Interstitial O next to a vacancy of Al in Ni2Al3 (P-3m1) (vacancy on the 2d Al site) was studied in PBEsol + defect scattering theory (remark: not checked against measurements; only metastable, as the same atoms are lower as a pair), where its direction-averaged residual resistivity per atomic percent in the dilute limit equals 28.9 μΩ cm per at.%.

Within r2SCAN, m-HfO2 (space group P21/c) with substitutional Y at 6.25% of cation sites and H at 3.12% of anion sites (fully relaxed Hf30Y2O62H2 supercell, one special quasi-random structure) is found to have an average clamped static dielectric constant of 17.3, a lowest eigenvalue of the clamped static dielectric tensor of 14.5, an intermediate principal value of the clamped static dielectric tensor of 17.9 and a largest principal low-frequency dielectric constant, clamped (fixed strain) of 19.4.